Rb3Cd2PdF9 (P-3m1)
functional: r²SCAN
magnetic moment: 0.00 μB per atom

Mn$_3$Pd$_{12}$Au (P4/mmm)
functional: r²SCAN
magnetic moment: 0.00 μB per atom

Rb$_3$Eu(BO$_3$)$_2$ (Pnnm)
functional: r²SCAN
magnetic moment: 0.50 μB per atom

MgFe$_2$NbO$_6$ (P1)
functional: r²SCAN+U
magnetic moment: 0.10 μB per atom

Co$_3$GeN (Cmcm)
functional: r²SCAN
magnetic moment: 0.00 μB per atom

Cr$_8$Rh (I4/mmm)
functional: r²SCAN
magnetic moment: 0.00 μB per atom

FeBe$_{12}$ (I4/mmm)
functional: r²SCAN
magnetic moment: 0.00 μB per atom

FeSnSbO$_6$ (P$\bar{3}$1c)
functional: r²SCAN+U
magnetic moment: 0.00 μB per atom

CuCr$_2$S$_4$ (Pnma)
functional: r²SCAN
magnetic moment: 0.71 μB per atom
observed: CuCr2S4 (spinel, Fd-3m): saturation moment per atom = 0.654 μB (4 K)

Bi2NiZrO6 (P21/c)
functional: r²SCAN+U
magnetic moment: 0.00 μB per atom

Ti$_9$Cr$_4$Fe (P6$_3$/mmc)
functional: r²SCAN
magnetic moment: 0.22 μB per atom

Ca$_2$PuO$_4$ (Pbam)
functional: r²SCAN+U
magnetic moment: 0.00 μB per atom